First-principles data

At the DFT (LDA) level, a (110)-oriented surface of TaNbWC3 (No. 107) (film thickness 6.6 Å) shows an average nearest-neighbor distance of 2.104 Å, a height difference between the highest and lowest nuclei in the film of 4.616 Å and a shortest interatomic distance of 1.998 Å.
At the DFT-r2SCAN level, a neutral H interstitial in Ge5Si (Cm) (30-atom cell) shows a calculated largest energy gap near the Fermi level of 0.451 eV and a calculated E_gap (HOMO-LUMO) of 0.000 eV.